Formula  Space group  System  Theory  Remark  Result
amorphous In-Ga-Zn oxide (In:Ga:Zn = 2:1:2)  -  Zn atom (bonded to 4 O; 2.67 Å from the defect) at interstitial H (charge -1; as a hydroxyl; nearest metals In at 2.6 Å, Zn at 2.7 Å, In at 2.7 Å, In at 2.7 Å and In at 2.8 Å)  LAK on r²SCAN geometries  such values missed their lab check; a learned potential made the glass; it may ionize in a larger cell; metals trap two of the electrons, and in HSE06 such forms are almost never as stable as charge +1; includes a lasting rearrangement of the glass  C_Q (e²qQ/h) of ⁶⁷Zn -28.0 MHz
hydroxylated bixbyite In₂O₃(111), with 3.4 bridging OH per nm², after replacing 3.4 OH per nm² by Br  -  reaction OH(surface) + HBr(g) → Br(surface) + H2O(g), surface area of 1.78 nm² per cell  HSE06//r²SCAN+rVV10  not checked against measurements  coverage-averaged reaction energy, 0 → this coverage -0.85 eV; mean ΔE_rxn from 2.3 nm⁻² up to this coverage -0.41 eV
Si(111), with one H on each top Si atom  -  etch step (*Si)3SiH + HBr(g) → (*Si)2SiHBr + *SiH (HBr breaking the Si-Si back bond), 1.15 nm² cell  rev-vdW-DF2//r²SCAN+rVV10  not checked against measurements  pre-reaction adsorption energy, negative for a bound state -0.14 eV; energy of reaction, separated reactants to product 0.00 eV
reaction Mo((CH3)3CNH)((CH3)3CN)(NH2)* → Mo((CH3)3CN)2(NH2)* + H* on Mo/N-terminated β-Mo2N(001)  -  -  harmonic transition-state theory on rev-vdW-DF2  this method missed its lab check on barriers; the program warned about an electronic state; the barrier may be too low, as DFT didn't follow the whole path  log10 of the forward rate coefficient in s⁻¹ at 200 °C 7.4; log10 of the forward rate coefficient in s⁻¹ at 300 °C 8.5; log10 of the forward rate coefficient in s⁻¹ at 400 °C 9.4; 300 °C reverse rate constant per site at unit coverages, log10(k/s⁻¹) 3.8
dissociative ionization of gaseous SiH₂ into SiH + H⁺ + 2 e⁻ by electron impact  -  -  PBE0-D3(BJ)//ωB97X-D3(BJ)  not checked against measurements  thermochemical reaction threshold ΔE(0 K) 16.72 eV
niobium diboride (NbB₂)  P6/mmm  Nb vacancy migration, diffusion of the material's own atoms  r2SCAN  not checked against measurements; the ideal crystal is unstable in this method; activation energies built on it missed their lab check  activation energy for migration within the (001) plane 5.96 eV; upper bound on the migration barrier for three-dimensional diffusion 8.41 eV
beta-silicon nitride  -  V_N-Mg_Si associate, N site type: 3 × Si at mean 1.73 Å, spin polarization 0 μB at q = +1 and 1 μB at q = 0  HISS  one charge is never the lowest (negative U); from an extrapolated curve; such barriers missed their lab check, and real ones can be far lower  classical electron capture barrier at charge +1 from the configuration coordinate diagram 0.72 eV
α-quartz silica  -  Ge_Si, net spin moment: 0 μB for charge 0, 1 μB for charge -1  HISS  the same atoms are lower as another defect; from an extrapolated curve; such values missed their lab check  lattice relaxation energy in charge state -1, starting from the relaxed structure of charge state 0 2.81 eV